{"formula": "AgGe2As3", "sg": "Cc", "xc": "DFT (r2SCAN)", "bulk modulus [GPa]": 64}
{"formula": "SmPd5As (0 0 1) surface", "sg": "P4/mmm", "xc": "the study of adsorption in BEEF-vdW (on RPBE's structures)", "spread of the adsorption energy of O over BEEF-vdW's ensemble [eV]": 0.14, "spread of the adsorption energy of CO over BEEF-vdW's ensemble [eV]": 0.19, "spread of the adsorption energy of O less that of CO over BEEF-vdW's ensemble [eV]": 0.22}
{"formula": "Ga4C3", "sg": "R-3m", "case": "no spin", "xc": "DFT (r2SCAN)", "volume [Å³ per atom]": 12.3}
{"formula": "η-Mo3Ni3C", "xc": "DFT (r2SCAN)", "remark": "the magnetic order is undecided", "net magnetic moment [μB per atom]": 0.10}